{"compound": "AlB2-type NbB2", "space_group": "P6/mmm", "system": "+2% biaxial strain in the (11-20) plane", "method": "CHGNet 0.3.0 (machine-learned potential)", "total energy per atom referenced to zero strain [meV per atom]": 4.573, "average in-plane normal stress (+ tensile, − compressive) [GPa]": 2.798}
{"compound": "B3 ZnO", "system": "under biaxial strain of +1.5% in the (111) plane", "method": "GGA-PBEsol", "total energy per atom referenced to zero strain [meV per atom]": 3.776, "average in-plane normal stress (+ tensile, − compressive) [GPa]": 3.587}
{"compound": "zinc blende AlAs", "system": "uniaxially strained by +1.6% along [001], zero transverse strain", "method": "GGA-PBEsol", "total energy per atom referenced to zero strain [meV per atom]": 1.893, "σ_uniaxial (tensile > 0) [GPa]": 1.706}
{"compound": "ordered Sc0.5Al0.5N", "space_group": "P4/mmm", "system": "ε_[110] = +1.2%, uniaxial", "method": "PET-MAD-S 1.6 (machine-learned potential)", "total energy per atom referenced to zero strain [meV per atom]": 1.557, "σ_uniaxial (tensile > 0) [GPa]": 4.041}
{"compound": "ordered Ge0.5Si0.5C", "space_group": "P-4m2", "system": "under biaxial strain of +2% in the (100) plane", "method": "GFN1-xTB (tight binding)", "total energy per atom referenced to zero strain [meV per atom]": 11.89, "average in-plane normal stress (+ tensile, − compressive) [GPa]": 7.868}
{"compound": "cubic CdSe", "space_group": "F-43m", "system": "under biaxial strain of +1.6% in the (001) plane, other dimensions fixed", "method": "GGA-PBEsol", "total energy per atom referenced to zero strain [meV per atom]": 4.585, "average in-plane normal stress (+ tensile, − compressive) [GPa]": 1.665}
{"compound": "MgZnO2", "space_group": "R3m", "system": "+1.5% biaxial strain in the (0001) plane, other dimensions held", "method": "PBE+D3", "total energy per atom referenced to zero strain [meV per atom]": 4.574, "average in-plane normal stress (+ tensile, − compressive) [GPa]": 4.200}
{"compound": "ordered In0.5Ga0.5N", "space_group": "P3m1", "system": "under biaxial strain of -2% in the (0001) plane", "method": "LDA", "total energy per atom referenced to zero strain [meV per atom]": 10.38, "average in-plane normal stress (+ tensile, − compressive) [GPa]": -6.471}